Simulation summary

With GGA-PBEsol, we obtain for a dilute Br solute in Zr2GaN (space group P63/mmc) an E_sol(Br_N) of 2.59 eV, a solution energy of Br on the N site at saturation of 4.36 eV and a volume change per Br atom substituting for N of 16.1 Å³.

Calculations on a single bromine impurity atom in monoclinic magnesium titanium nitride (MgTi₅N₆) (space group C2/m) with r²SCAN yield an E_sol(Br_N) of 3.71 eV, a solution energy of Br on the N site at saturation of 6.29 eV and a volume change per Br atom substituting for N of 16.7 Å³.